{"compound": "R-3m MoB2(10-14) on I41/amd YSi2(001)", "method": "r²SCAN+rVV10", "work of separation [J/m²]": 2.35, "shortest distance across [Å]": 2.00, "contact potential [eV]": 0.366}
{"compound": "Cmcm Ca3VN3(010)/Fd-3m Si(111) interface", "method": "r²SCAN+rVV10", "shortest distance across [Å]": 1.77}
{"compound": "Imma SiB3(110)/Fm-3m ZrO2(111) heterostructure", "method": "r²SCAN+rVV10 with HSE06 band edges", "valence offset (film less substrate) [eV]": 3.06, "conduction offset (film less substrate) [eV]": 0.255}
{"compound": "Fddd RuAl2(111) on Immm LiC(101)", "method": "r²SCAN+rVV10", "work of separation [J/m²]": 0.954, "shortest distance across [Å]": 2.07, "interface dipole [eV]": 1.90}